Ge3Zr5 [P63/mcm, no. 193] by r²SCAN → mean energy of a set of vacancies 2.27 eV
Cu3Ga [Pmmn] by r²SCAN → mean energy of a set of vacancies 0.86 eV